Cs2RbK2LiBi2 (R3m) | r2SCAN | shear modulus (VRH average) 5.89 GPa | polycrystalline Young's modulus (Hill) 15.10 GPa | enthalpy of mixing ΔH_mix from the R-3m end members Rb3K2LiBi2 and Cs3K2LiBi2 -0.836 meV/atom | Poisson's ratio ν_H in the Hill approximation 0.281 | longitudinal wave speed c_L in a polycrystal 2.176 km/s | polycrystalline transverse sound velocity 1.201 km/s
CuIn2Se3Cl (No. 8) | SevenNet-l3i5 (machine-learned potential) | shear modulus (VRH average) 10.91 GPa | polycrystalline Young's modulus (Hill) 28.23 GPa | Poisson's ratio ν_H in the Hill approximation 0.294 | longitudinal wave speed c_L in a polycrystal 2.836 km/s | polycrystalline transverse sound velocity 1.531 km/s | θ_D from elastic constants 165.9 K